Calculated properties

Calculations on CH2CHCHCH2 adsorbed on Rh(100) with rev-vdW-DF2 (remark: this method missed its lab check) yield a surface binding energy of the adsorbate, E<sub>b</sub> (negative if bound) of -2.72 eV and a ΔE<sub>form</sub> (ref. CH<sub>4</sub>(g) and H<sub>2</sub>(g)) of 2.05 eV. Calculations on atomic iodine adsorbed on ruthenium (0001) with C<sub>2</sub>H<sub>5</sub> preadsorbed at 5.9 per nm² (1.02 nm² cell) with r²SCAN+rVV10//rev-vdW-DF2 (remark: the same calculation in rev-vdW-DF2 missed its lab check on clean surfaces) yield a surface binding energy of the adsorbate, E<sub>b</sub> (negative if bound) of -3.02 eV and a change in adsorbate binding energy from the clean surface (positive = weakened, negative = strengthened) of 0.88 eV.